First-principles data

At the r2SCAN with spin–orbit coupling level, Hf2TiNi2Pd2As4 in Pm, monoclinic (remark: The undoped crystal's own electrons and holes change the coefficient by 10 μV/K or more up to 10²⁰ per cm³ at 300 K, up to 10²¹ at 600 K and up to 10²¹ at 900 K, and the second set's often at heavier doping and lower temperature too. Those values, of which some even have their sign reversed, hang on the overlap, and on giving electrons and holes the same relaxation time. r2SCAN can close a real gap. HSE06 gives these bands no gap) shows an undoped conductivity σ divided by scattering time τ at room temperature of 12 ×10¹⁸ per Ω m s, an undoped conductivity σ divided by scattering time τ at 600 K of 16 ×10¹⁸ per Ω m s and an undoped conductivity σ divided by scattering time τ at 900 K of 20 ×10¹⁸ per Ω m s.
At the HSE06 with spin–orbit coupling level, Ag2PdO2 in Immm, orthorhombic shows an undoped electrical conductivity over relaxation time along the a axis at 600 K of 0.00023 ×10¹⁸ per Ω m s, an undoped electrical conductivity over relaxation time along the a axis at 900 K of 0.013 ×10¹⁸ per Ω m s, an intrinsic electrical conductivity in the b direction divided by the relaxation time at 600 K of 0.00021 ×10¹⁸ per Ω m s, an intrinsic electrical conductivity in the b direction divided by the relaxation time at 900 K of 0.014 ×10¹⁸ per Ω m s, an undoped conductivity σ along lattice vector c divided by scattering time τ at 600 K of 8.7e-05 ×10¹⁸ per Ω m s and an undoped conductivity σ along lattice vector c divided by scattering time τ at 900 K of 0.0062 ×10¹⁸ per Ω m s.